Calculated properties

r2SCAN gives Al3Tc3Hf2Sc4 [P4/mmm] a shear modulus G of 56 GPa and a Young's modulus E of 143 GPa.

r2SCAN gives SnMgO2F2 [Pca21] a shear modulus G of 64 GPa and a Young's modulus E of 165 GPa.

r2SCAN+rVV10 gives Cd2SbAs3 [C2] a shear modulus G of 21 GPa and a Young's modulus E of 53 GPa.

r2SCAN+rVV10 gives PH4Br [P4/nmm] a shear modulus G of 12 GPa and a Young's modulus E of 30 GPa.

r2SCAN gives BaRh2Sb2 [I4/mmm] a shear modulus G of 25 GPa and a Young's modulus E of 67 GPa.

r2SCAN predicts that SnTi4PbSr2O12 [Pmm2] has a shear modulus G of 44 GPa and a Young's modulus E of 109 GPa.

r2SCAN+U predicts that FeTlF4 [P21/m] has a shear modulus G of 19 GPa and a Young's modulus E of 48 GPa.

r2SCAN gives ZnBe2Te3 [Cc] a shear modulus G of 36 GPa and a Young's modulus E of 88 GPa.

r2SCAN predicts that Pd5BH4 [I4] has a shear modulus G of 29 GPa and a Young's modulus E of 83 GPa.

r2SCAN gives P4Se3 [R3m] a shear modulus G of 4 GPa and a Young's modulus E of 9 GPa.

PBEsol gives NiLiGe [P4/nmm] a shear modulus G of 18 GPa and a Young's modulus E of 47 GPa.

r2SCAN gives monoclinic NaSbS2 a shear modulus G of 16 GPa and a Young's modulus E of 40 GPa.

r2SCAN predicts that SnHgK2 [Cmcm] has a shear modulus G of 8 GPa and a Young's modulus E of 21 GPa.

r2SCAN+U predicts that CrRuB2O6 [R-3] has a shear modulus G of 109 GPa and a Young's modulus E of 281 GPa.

r2SCAN predicts that La4O2NTe2F [C222] has a shear modulus G of 33 GPa and a Young's modulus E of 85 GPa.

r2SCAN predicts that Al2Mg3B10 [P6/mmm] has a shear modulus G of 136 GPa and a Young's modulus E of 324 GPa.